amorphous silicon calcium titanium oxide (Ca/(Si+Ca+Ti) = 0.37, Ti/(Si+Ca+Ti) = 0.08) by r²SCAN+rVV10 (remark: a learned potential made the glass) → electronic dielectric constant 2.69, static dielectric constant 8.46
amorphous zirconium tantalum aluminum lutetium oxide (Ta/(Zr+Ta+Al+Lu) = 0.21, Al/(Zr+Ta+Al+Lu) = 0.17, Lu/(Zr+Ta+Al+Lu) = 0.07) by r²SCAN+rVV10 (remark: a learned potential made the glass) → density 6.09 g/cm³